Task: estimate the harmonic transition-state theory on RPBE//rev-vdW-DF2 result for the reaction CH3CH2I* → C2H5* + I* on Ir(111) precovered with 7.8 CO per nm² (1.03 nm² cell) (remark: the layer rearranges into a higher form than its reference, and a lower one may exist; the barrier may be too high, as the path starts above the reactants' lowest state; further bonds break past the saddle; the reactant is unbound in this method, so this means little).
Answer: log10 k$_{fwd}$ (s⁻¹) at 200 °C -1.5, log10 k$_{fwd}$ (s⁻¹) at 300 °C 0.9 and log10 k$_{fwd}$ (s⁻¹) at 400 °C 2.6

Q: What does harmonic transition-state theory on optB88-vdW//rev-vdW-DF2 give for the elementary step cyclo[C(C(CH)(CH$_{3}$))CHCHC(CH$_{3}$)(O)CHCH]* + O* -> cyclo[C(C(CH)(CH$_{3}$))CCHC(CH$_{3}$)(O)CHCH]* + OH* on the Ru(10$\bar{1}$1) surface (remark: the same calculation in rev-vdW-DF2 missed its lab check on barriers)?
A: The log10(k$_{f}$/s⁻¹) at 200 °C, per site at unit coverages is -2.9, the log10(k$_{f}$/s⁻¹) at 300 °C, per site at unit coverages is -0.1 and the log10(k$_{f}$/s⁻¹) at 400 °C, per site at unit coverages is 1.9.